[DFT (PBEsol)] amorphous SiO2 with 4.1 OH/nm², band of the bend of OH bonded to Si (mixed with the motion of the slab's own bonds; the lower in wavenumber of 2 such; one mode per cell) at the reacting site before the step O-H* + SiHCl3 → O-SiHCl2* + HCl, 1.5 nm² surface cell (remark: not checked against measurements; one small patch, and a learned potential made the glass; less sure, as it couples to atoms that were held): out-of-plane IR intensity per cell = 21 km/mol